{"compound": "TaSi2", "space_group": "P6222", "system": "H trapped at a vacancy of Si, H next to 2 Ta and 2 Si", "method": "RPBE on rescaled r2SCAN geometries", "remark": "not checked against measurements", "ZPE-uncorrected E_bind(H_i–vacancy) with attraction taken as positive [eV]": 0.92, "energy released when the vacancy captures an interstitial H atom (positive if exothermic, with r²SCAN zero-point correction) [eV]": 0.95}